Simulation summary

Task: estimate the r2SCAN with HSE06 band edges result for a N_O center in CsSbP₂O₈ (#147) (Wyckoff position 6g (0.06, 0.35, 0.37)).
Answer: spectral width of the emission at T = 300 K (e⁻ capture, initial q = 0) 0.82 eV

Q: What does r2SCAN+rVV10 give for RhMn₃Te₈ (#166)?
A: The calculated monolayer band gap is 0.00 eV.

Q: What does HSE06 hybrid DFT give for Al on Si's site in BaCa2Si3O9 (P-1) (site 2i at 0.38 0.4 0.78) (remark: further charges may be stable)?
A: The acceptor ionization energy (0/-) is 0.97 eV and the (0/-) charge transition level below the CBM is 5.54 eV.

Task: estimate the r2SCAN meta-GGA result for the TaTi₅O₁₂(111̄) surface (#12) (3 O termination above Ti₂Ta).
Answer: E_vac − E_F 4.90 eV

Task: estimate the r2SCAN meta-GGA result for the (001) surface of Ni3Sn4 (C2/m) (ending in Ni over Sn).
Answer: E_vac − E_F 4.37 eV

Task: estimate the r2SCAN with HSE06 band edges result for a V_Nb center in Nb₃TiO₆ (#148) (defect formation energy minimized over growth conditions) (remark: further charges may be stable).
Answer: ΔE_f(q = +3) with the Fermi energy at the VBM 2.34 eV, ΔE_f(q = +1) with the Fermi energy at the VBM 2.52 eV, ΔE_f(q = 0) with the Fermi energy at the VBM 2.93 eV, ΔE_f(q = -1) with the Fermi energy at the VBM 3.74 eV, ΔE_f(q = -2) with the Fermi energy at the VBM 4.46 eV and ΔE_f(q = -3) with the Fermi energy at the VBM 5.56 eV

Q: What does r2SCAN+U give for the NiLaB₃O₇(221) surface (#67) (2 O termination above B, from the bulk band edges)?
A: The IP is 6.52 eV.

Q: What does r2SCAN+rVV10 give for SnGe₃Te₄ (#160)?
A: The atomic volume is 28.8 Å3/atom.

Q: What does HSE06 hybrid DFT give for the In₂Cs₃Br₉(101̄1) surface (#194) (Br (out of CsBr) termination above Cs (out of CsBr) and Cs₂Br₆, from the bulk band edges)?
A: The E_vac − E_CBM is 3.49 eV.

Task: estimate the r2SCAN with HSE06 band edges result for a S_Si center in GeSiS₄ (#82) (defect formation energy minimized over growth conditions).
Answer: ΔE_f(q = +2) with the Fermi energy at the VBM 0.58 eV, ΔE_f(q = +1) with the Fermi energy at the VBM 1.24 eV, ΔE_f(q = 0) with the Fermi energy at the VBM 2.48 eV, ΔE_f(q = -1) with the Fermi energy at the VBM 4.91 eV and ΔE_f(q = -2) with the Fermi energy at the VBM 7.38 eV

Task: estimate the HSE06 hybrid DFT result for Si on Hf's site next to interstitial Li in monoclinic HfO2 (P21/c) (remark: some electrons of Si_Hf(-2) may be the host's own).
Answer: E_bind for (Si_Hf-Liᵢ)⁻ from Si_Hf²⁻ + Liᵢ⁺ (isolated defects minus complex) 1.66 eV

Q: What does r2SCAN meta-GGA give for the olivine ZnTm₂S₄(001) surface (Zn termination above half a plane of S, S and 4 Tm)?
A: The surface energy per unit area is 0.79 J m-2.